## monoclinic VSnS4 in P2/m, No. 10, nanosheet, 1 layer
DFT-LDA results
work function: 6.1 eV

## (001) tetragonal RuPd2NiGe2 surface in P-4m2, No. 115, 13.0 Å film
DFT (PBEsol) results
work function: 4.8 eV

## GeBiSbTe4, Au_Ge defect in a sheet, 1 in 4
DFT (PBE) results
remark: doubtful
work function: 5.0 eV

## (100) orthorhombic Ni2GeSi surface in Pmn2_1, No. 31, 5.1 Å film
DFT-LDA results
work function: 4.6 eV

## CoFe, (010) film, about 8 Å thick ({110} on the underlying cubic axes), with Al for the outermost Fe
DFT (PBE) results
work function: 4.5 eV

## PdAu, (11-20) thin film, about 8 Å thick, with Cu for the outermost Au
DFT (PBE) results
work function: 4.6 eV

## (110) tetragonal MnCo2Pd surface in P4mm, No. 99, 5.8 Å film
DFT (PBE) results
work function: 4.6 eV

## (100) orthorhombic CrGeTe2 surface in Pnnm, No. 58, 13.6 Å film
DFT (PBE) results
work function: 4.5 eV

## NiSb2 in Pnnm, (010) surface, 15.9 Å film
r2SCAN meta-GGA results
work function: 4.6 eV

## zinc-blende FeN in F-43m, (110) surface, 8.9 Å film
RPBE results
remark: doubtful
work function: 4.8 eV

## RuNiAl2 in P4/mmm, (110) surface, 4.2 Å film
DFT-LDA results
work function: 4.9 eV

## (010) orthorhombic W3Ge2Si4 surface in Fmm2, No. 42, 6.9 Å film
DFT (PBEsol) results
work function: 4.4 eV

## hcp Cu in P63/mmc, (0001) surface, 10.3 Å film
r2SCAN meta-GGA results
work function: 4.9 eV
experiment: Cu (phase not stated): work function 4.59 eV (one particular crystal face)

## FeNiB2 in Pmn21, (010) surface, 15.2 Å film
DFT-LDA results
remark: doubtful
work function: 4.8 eV

## (111) cubic Li3Sb surface in Pm-3m, No. 221, 9.5 Å film
DFT-LDA results
work function: 4.1 eV

## Co2C in Pnnm, (100) surface, 4.3 Å film
DFT-LDA results
work function: 5.1 eV

## WO2, (110) thin film, about 10 Å thick, with Se for the outermost O
DFT-LDA results
work function: 4.7 eV

## (110) MoSi2-type Au2Al surface, 4.7 Å film
DFT-LDA results
work function: 5.1 eV

## (001) orthorhombic In surface in Cmce, No. 64, 10.1 Å film
DFT (PBE) results
work function: 3.8 eV
experiment: In (tetragonal, I4/mmm): work function 4.12 eV

## (100) monoclinic Co2GeSi surface in C2/m, No. 12, 11.6 Å film
DFT (PBE) results
work function: 4.5 eV

## löllingite (FeAs2), (010) face, 15.0 Å film
DFT (PBE) results
work function: 4.9 eV

## (10-10) L11 NiCu surface, 5.0 Å film
DFT (PBEsol) results
work function: 4.8 eV

## ZrSnSe2S2, sheet
HSE06 hybrid DFT results
remark: doubtful
work function: 6.1 eV

## CoSi2, (111) thin film, about 9 Å thick, with Ti for the outermost Si
DFT (PBE) results
work function: 2.6 eV